HSE predicts that an O atom (bonded to 1 H at 1.00 Å, 1 Si at 1.68 Å and 1 Ga at 2.15 Å; bonded to the added H; 0.6 Å into the amorphous InGaZnO4 from the interface) at interstitial H (charge +1; at the interface) in a stack of a-SiO$_2$ on a-InGaZnO$_4$ (remark: one small model of the interface; includes a wider rearrangement of the stack) has a ground-state intrinsic atomic orbital charge q$_{IAO}$ of O of -0.79 e.

r²SCAN ΔSCF on r²SCAN+rVV10 geometries predicts that a surface Ga atom (bonded to 4 N, and to Hf of the adsorbate; 1.2 Å below the adsorbate-free surface's top heavy atom) beside the adsorbed product of the step HfCl4 → HfCl3* + Cl* on bare GaN(10$\bar{1}$0) surface (surface coverage 1.01 nm⁻²) (remark: its lab check passed, but had no case like this; its calibration, in a metal, may not carry over; the product may have lower forms) has a Ga 2p3/2 core-electron binding energy (CEBE) from the adsorbate-free substrate's vacuum level on a scale anchored to one measured line of 1122.08 eV.

GGA-PBEsol predicts that the band of the O-H stretch of hydrogen-bonded OH bonded to Hf and Si (one mode per cell) at the reacting site before the step O-HfCl3* + NH3 → O-HfCl2(NH2)* + HCl (earlier: HfCl4 binds at O-H and loses Cl as HCl) on α-cristobalite SiO2(101) with 4.9 single silanols per nm² (1.6 nm² cell) (remark: such values missed their lab check in r2SCAN+rVV10) has a harmonic frequency of 3267 cm-1.

PBE0-D3(BJ)/SMD//B3LYP-D4 gives the oxidative attack of H$_2$O$_2$ on the In–P bond of the In(OH)$_2$(H$_2$O)–PH$_2$ cluster model of InP in water (explicit solvation by 3 extra H2O, etchant conc. 1 M, nonconcerted oxidation, alternate mechanism to the lowest found) (remark: this method missed its lab check; the metal has fewer neighbors than in many solids, so may react far more easily than its film; the metal may hold too few waters; ωB97M-V's barriers on metals are below measured ones) an effective activation Gibbs energy at 25 °C (maximum rise above the lowest preceding minimum, reactants included) of 109.8 kJ mol⁻¹.

collision-limit rate theory on PW6B95-D3(BJ)//ωB97X-D3(BJ) gives the gas-phase ligand exchange TiF4 + AlH(CH3)2 → TiHF3 + Al(CH3)2F (remark: not checked against measurements; no saddle was found, and the real rate may be far lower) a base-10 logarithm of an upper limit to the limiting high-pressure rate constant k$_∞$ in cm³ molecule⁻¹ s⁻¹ at 100 °C of -9.5, a base-10 logarithm of an upper limit to the limiting high-pressure rate constant k$_∞$ in cm³ molecule⁻¹ s⁻¹ at 200 °C of -9.5, a base-10 logarithm of an upper limit to the limiting high-pressure rate constant k$_∞$ in cm³ molecule⁻¹ s⁻¹ at 300 °C of -9.4 and a base-10 logarithm of an upper limit to the limiting high-pressure rate constant k$_∞$ in cm³ molecule⁻¹ s⁻¹ at 400 °C of -9.4.

PBEsol at r²SCAN's lattice gives the fluorine-nitrogen pair ($\mathrm{F_{i}}$–$\mathrm{N_{Si}}$) in Si-I (net charge 0, C1 with pseudo-Cs symmetry) a d(F–Si) at the defect (64-atom host supercell, 1 k-point) of 1.639 Å and an average N–Si bond length (3 bonds of the defect N, 64-site supercell, single k-point) of 1.834 Å.

r²SCAN+rVV10//rev-vdW-DF2 predicts that Al(dmap) adsorbed on Al/Ni-terminated NiAl(110) (dmap: 1-dimethylamino-2-propoxide) (remark: the same calculation in rev-vdW-DF2 missed its lab check) has a ΔE$_f$ (vs. Al(s), CH$_4$(g), H$_2$O(g), NH$_3$(g), H$_2$(g)) of 2.25 eV.

RPBE on r²SCAN+rVV10 geometries predicts that a zero-bias junction of FE Hf$_{0.5}$Zr$_{0.5}$O$_2$(001) (Pca2_1) with Ti-terminated TiN(111) on both sides (6 cation layers, ordered alloy, rock-salt TiN strained to match the film, abrupt interfaces, single domain, polarization referenced to cubic fluorite) (remark: not checked against measurements; the film is so thin that its interfaces distort its middle; the film became distorted at an interface) has an out-of-plane electric field in the film (negative when opposite to the polarization) of -2.5 MV/cm.

r²SCAN with semicore states gives an In atom (bonded to 6 O at 2.07 to 2.65 Å) in amorphous InGaZnO4 of low density (5.24 g/cm³) (defect-free, quenched sample 6) (remark: such values missed their lab check, which had only other elements; a learned potential made the glass) a nuclear quadrupole interaction constant C_Q(¹¹⁵In) of 320 MHz.

r²SCAN+rVV10//rev-vdW-DF2 gives the reaction SiH4* → SiH3* + H* on Si-terminated CoSi2(111) precovered with 3.6 CO per nm² (cell cross-section 1.12 nm^2) (remark: the same calculation in rev-vdW-DF2 missed its lab check on clean surfaces' barriers) an activation energy (E$_a$) relative to the adsorbed reactant state of 0.61 eV, a reverse reaction barrier with respect to separately adsorbed products of 1.29 eV and a transition-state energy referenced to the vapor-phase reactant of 0.34 eV.

r²SCAN+rVV10 predicts that H$_2$Se on clean Ru(0001) (coverage 0.99 per nm², reacted: split into Se (on Ru) and 2 × H (on Ru), 2 Se-H bonds opened) (remark: this method missed its lab check; other products may be lower) has a reactive adsorption energy E$_{ads}$ vs. gas-phase adsorbate (more negative = stronger binding) of -4.48 eV.

HSE predicts that H on N's site in β-Si3N4 in P63/m (2c (on the threefold axis) N site, neutral, H relaxed off the site) (remark: its small supercell probably lowers the symmetry; rough, as an atom is too loosely held to be harmonic) has a H–Si bond-stretching force constant (closest Si atom among the neighbours of H and of its original site) of 20.1 eV/Å², a k$_{stretch}$(H–Si) for the 2nd nearest Si neighbouring H or its starting site of 0.1 eV/Å², a longitudinal spring constant between hydrogen and its 3rd nearest silicon atom among the neighbors of its relaxed and initial positions of 0.7 eV/Å², a H–N bond-stretching force constant (closest N atom among the neighbours of H and of its original site) of 2.2 eV/Å² and a k$_{stretch}$(H–N) for the 2nd–3rd nearest N neighbouring H or its starting site of 1.9 eV/Å².

optB88-vdW//rev-vdW-DF2 predicts that the surface reaction CH$_2$CHCHC(a) → CHCHCHC(a) + H(a) on the Si termination of hexagonal MoSi$_2$(10$\bar{1}$1) (remark: the same calculation in rev-vdW-DF2 missed its lab check; the barrier may be too low, as DFT didn't follow the whole path) has an activation energy (E$_a$) relative to the adsorbed reactant state of 0.90 eV.

HSE06 on r²SCAN geometries predicts that an O atom (bonded to 1 In, 1 Ga and 1 Zn; 2.84 Å from the defect) at an O vacancy (charge 0; the missing O was bonded to 1 In and 2 Ga; nearest metals Ga at 1.4 Å, Ga at 1.7 Å, In at 2.3 Å, Ga at 3.5 Å and Zn at 3.6 Å) in In-Ga-Zn oxide (amorphous, 2:3:1 metal atomic ratio) (remark: such values missed their lab check; a learned potential made the glass) has an electric quadrupole coupling constant C_Q of the O-17 nucleus of 3.10 MHz.

r²SCAN-D4//ωB97X-D3(BJ) gives the gas-phase dissociative electron attachment e⁻ + Fe(CO)3(NCMe) → Fe(CO)3⁻ + MeCN (NCMe: acetonitrile) (remark: not checked against measurements; a ground state's spin is unsure) a thermochemical onset at 0 K of -0.51 eV.

r²SCAN predicts that lanthanum substituting for hafnium in t-HfO$_2$ (remark: this charge state isn't settled) has a shortest La–O separation, defect charge +1 of 2.32 Å, a La displacement from the ideal lattice site, charge state +1 of 0.07 Å, a shortest La–O separation, defect charge -2 of 2.36 Å and a La displacement from the ideal lattice site, charge state -2 of 0.07 Å.